Computed values

Calculations on Gd₅Pb₃ in P6₃/mcm, #193 with DFT-r2SCAN yield a shear modulus of 34 GPa and a Young's modulus of 85 GPa.
With DFT-r2SCAN, we obtain for V8N in P42/mnm a shear modulus of 67 GPa and a Young's modulus of 183 GPa.
Calculations on Li₄RuH₅ in I4/m, #87 with DFT-r2SCAN yield a shear modulus of 38 GPa and a Young's modulus of 92 GPa.
Calculations on LuBi3O6 in R-3 with DFT-r2SCAN yield a shear modulus of 35 GPa and a Young's modulus of 87 GPa.
With DFT-r2SCAN, we obtain for Co₃Ru in P6̄m2, #187 a shear modulus of 112 GPa and a Young's modulus of 292 GPa.
Calculations on BaPd₅Si₂ in Immm, #71 with DFT-r2SCAN yield a shear modulus of 40 GPa and a Young's modulus of 105 GPa.
Calculations on Fe4CoAl2 in R-3m with DFT-r2SCAN yield a shear modulus of 80 GPa and a Young's modulus of 205 GPa.
With DFT-r2SCAN, we obtain for HfZrMn4 in P63mc a shear modulus of 85 GPa and a Young's modulus of 193 GPa.